{"formula": "rhombohedral ordered GaP₀.₅As₀.₅", "sg": "No. 166", "xc": "DFT-r2SCAN", "formation enthalpy [eV atom⁻¹]": -0.32}
{"formula": "CsAuZnSe2", "sg": "Cmme", "xc": "evGW0@r2SCAN", "calculated direct band gap [eV]": 3.149}
{"formula": "cubic TaCo₂", "sg": "No. 227", "case": "without spin polarization", "xc": "DFT-r2SCAN", "electronic density of states near the Fermi level (within about 0.2 eV) [states/eV per atom]": 1.496}
{"formula": "tetragonal RbMg₄Sb₃", "sg": "No. 123", "xc": "DFT-PBEsol", "formation enthalpy [eV atom⁻¹]": -0.47}
{"formula": "monoclinic CuNCO", "sg": "No. 6", "xc": "GW (G₀W₀@HSE06)", "calculated band-gap energy [eV]": 2.51}
{"formula": "cubic Cu₃AsSe₄", "sg": "No. 215", "case": "-3% [001] uniaxial strain", "xc": "DFT-r2SCAN", "electronic density of states near the Fermi level (within about 0.2 eV) [states/eV per atom]": 0.372, "strain-induced change in total energy [meV per atom]": 2.621, "uniaxial stress (tension positive) [GPa]": -1.193}
{"formula": "orthorhombic aluminum tetraoxycarbide", "sg": "No. 36", "case": "-1% [100] uniaxial strain", "xc": "DFT-HSE06", "calculated direct band gap [eV]": 5.374, "median energy of optical transitions [eV]": 10.93, "strain-induced change in total energy [meV per atom]": 0.931, "uniaxial stress (tension positive) [GPa]": -2.329}
{"formula": "cubic SrTaO₃", "case": "+3% biaxial strain parallel to (110)", "xc": "DFT-HSE06", "calculated band-gap energy [eV]": 0.00}
{"formula": "B1 yttrium nitride", "case": "+1.6% biaxial strain parallel to (110)", "experiment": "unstrained YN (Fm-3m): density = 5.89 g/cm³ (X-ray density)", "xc": "DFT-HSE06", "density [g/cm3]": 5.749, "⟨d_NN⟩ [Å]": 2.450, "shortest Y–neighbor distance in the first coordination shell [Å]": 2.450, "distance from Y to its farthest first-shell neighbor [Å]": 2.478, "strain perpendicular to the (110) plane [%]": -0.718}
{"formula": "C22I14", "sg": "C2/m", "xc": "HSE06+D3", "mean atomic volume [Å³/atom]": 26.1}
{"formula": "cubic Ca₆HfS₈", "sg": "No. 225", "xc": "DFT-r2SCAN", "direction-averaged hole mass m_h (harmonic mean) [m₀]": 0.675}
{"formula": "cubic FeIr₃", "sg": "No. 221", "case": "+2.25% biaxial strain parallel to (111)", "xc": "DFT-PBEsol", "mean atomic volume [Å³/atom]": 13.8}